Computed values

## amorphous Si3N4 with 4.3 NH2 and 4.3 NH per 100 Å² of surface, FC6H4NH2 adsorbed, at a gas pressure of 10 Pa, in a 1.16 nm² simulation cell
transition-state theory on ωB97M-V//r²SCAN+rVV10 results
remark: not checked against measurements; one patch of a glass that a learned potential made; the reference surface relaxed to a lower form; the slab has a lower form
log10 of the equilibrium fractional coverage by the intact molecule, ignoring reactions (250 °C): -5.5

## InGaZnO4 (IGZO) (P2/m, No. 10), Si-Si pair (SiGa–SiGa), Ga and Zn ordered in rows, charge +2, Ci but nearly C2h symmetry, local vibrational mode: the 2nd highest of 8
r²SCAN results
share of the mode's kinetic energy (on an O 1.62 Å from the defect's Si, the higher in share of 2 such): 0.27
share of the mode's kinetic energy (on an O 1.62 Å from the defect's Si, the lower in share of 2 such): 0.26
share of the mode's kinetic energy (on the other of the defect's two Si): 0.21
share of the mode's kinetic energy (on one of the defect's two Si): 0.21

## AlMe3 adsorbed on 4H-SiC(0001), with one H on each top Si atom, undissociated, 1.02 molecules/nm²
CCSD(T)-corrected RPA+rSE//r²SCAN+rVV10 results
remark: not checked against measurements; the cluster correction is less sure than usual; counts from the monomer, though the vapour can be largely dimers
adsorption energy (negative if bound): -0.32 eV

## vacuum-separated HfO2 (101) slab containing 6 cation planes and constructed from the tetragonal structure (space group P42/nmc), bare slab with 1 Be replacing surface-layer Hf and 1 oxygen vacancy per 45 Å² in-plane cell, indices in the 3.6 × 3.6 × 5.2 Å basis
one-shot HSE06 on r²SCAN+rVV10 orbitals and geometries results
remark: not checked against measurements; the doped film is only metastable
solution energy (taking up wurtzite BeO and giving off monoclinic HfO2): 0.722 eV per Be